DFT results

GGA-PBE gives GaTaC2 (R3m) a ΔEf of 0.27 eV per atom.